{"formula": "Ti3AuZn2", "sg": "P4/mmm", "xc": "r²SCAN", "electric field gradient Vzz at Zn [×10²¹ V/m²]": -4.41, "ηQ(Zn)": 0.00, "Zn quadrupolar coupling magnitude [MHz]": 13.0, "highest NQR transition frequency for Zn [MHz]": 3.90}
{"formula": "YbNiC2", "sg": "Amm2", "xc": "r²SCAN", "electric field gradient Vzz at Ni [×10²¹ V/m²]": 5.15, "ηQ(Ni)": 0.01, "Ni quadrupolar coupling magnitude [MHz]": 20.2, "highest NQR transition frequency for Ni [MHz]": 10.1, "electric field gradient Vzz at C [×10²¹ V/m²]": -3.35, "ηQ(C)": 0.43}
{"formula": "TlPuBr6", "sg": "R-3", "xc": "r2SCAN+rVV10", "electric field gradient Vzz at Tl [×10²¹ V/m²]": -4.86, "ηQ(Tl)": 0.01, "electric field gradient Vzz at Br [×10²¹ V/m²]": 17.4, "ηQ(Br)": 0.36, "Br quadrupolar coupling magnitude [MHz]": 130, "highest NQR transition frequency for Br [MHz]": 66.5}
{"formula": "LiSbF6", "sg": "R-3", "xc": "r²SCAN", "electric field gradient Vzz at Li [×10²¹ V/m²]": -0.014, "ηQ(Li)": 0.00, "Li quadrupolar coupling magnitude [MHz]": 0.014, "highest NQR transition frequency for Li [MHz]": 0.007, "electric field gradient Vzz at Sb [×10²¹ V/m²]": -0.48, "ηQ(Sb)": 0.00}
{"formula": "C16H22Cl2N2O6PdS2", "sg": "P-1", "xc": "r2SCAN+rVV10", "electric field gradient Vzz at N [×10²¹ V/m²]": -3.94, "ηQ(N)": 0.09, "N quadrupolar coupling magnitude [MHz]": 1.95, "highest NQR transition frequency for N [MHz]": 1.50, "electric field gradient Vzz at S [×10²¹ V/m²]": -20.8, "ηQ(S)": 0.40}
{"formula": "ReBr5", "sg": "P-1", "xc": "r2SCAN+rVV10", "electric field gradient Vzz at Re [×10²¹ V/m²]": -10.1, "ηQ(Re)": 0.58, "Re quadrupolar coupling magnitude [MHz]": 472, "highest NQR transition frequency for Re [MHz]": 134}
{"formula": "YAu2Al4Si", "sg": "P4/nmm", "xc": "r²SCAN", "electric field gradient Vzz at Y [×10²¹ V/m²]": 5.21, "ηQ(Y)": 0.00, "electric field gradient Vzz at Al [×10²¹ V/m²]": 1.26, "ηQ(Al)": 0.37, "Al quadrupolar coupling magnitude [MHz]": 4.47, "highest NQR transition frequency for Al [MHz]": 1.31}
{"formula": "Ag2InSnS4", "sg": "Pmn2_1", "xc": "r2SCAN+rVV10", "electric field gradient Vzz at Sn [×10²¹ V/m²]": 2.27, "ηQ(Sn)": 0.09}